Calculated properties

Within r2SCAN ΔSCF on r2SCAN+rVV10 geometries, a C atom (in C6H16N, which has no bond to the surface; bonded to 3 H and C; one of 3 alike) of reacted NEt3 (turned into C6H16N (with H from the slab, with no bond to the surface)) on amorphous SiO2 with 4.1 OH per nm² (coverage 0.69 per nm²) (remark: its lab check passed, but had no case like this; one small patch, and a learned potential made the glass; the surface is metastable, as it has a lower form; other products may be lower) is found to have a binding energy Eb of the carbon 1s level with respect to the vacuum level of the surface without adsorbates (calibrated to one measured line) of 290.85 eV.